DFT results

formula  space group  system  functional  remark  density of states N(E) averaged over approximately E_F ± 0.4 eV [states/eV per atom]
Pd5InP  P4/mmm  neutral Pd_{P}, 28-atom supercell  DFT (PBE)  doubtful  0.469